Simulation summary

[rVV10] GeSc2S2Te2 in R3m, at p = 1.5 GPa: average DOS within approximately ±0.2 eV of the Fermi level = 0.925 states/eV per atom
[DFT (PBE)] CsCl-type LaZn in Pm-3m, -2% equibiaxial strain in (111): average DOS within approximately ±0.2 eV of the Fermi level = 1.046 states/eV per atom, Fermi velocity averaged over the Fermi surface = 4.126 10⁵ m/s, energy difference ΔE with respect to the unstrained lattice = 7.612 meV per atom, average in-plane stress (tensile positive) = -2.269 GPa
[DFT (r2SCAN)] Ge2Ga2Te5 in P-3m1: average DOS within approximately ±0.2 eV of the Fermi level = 0.336 states/eV per atom
[DFT-LDA] ZnCu2SnO4 in P4mm, at p = 3 GPa (remark: doubtful): average DOS within approximately ±0.2 eV of the Fermi level = 0.337 states/eV per atom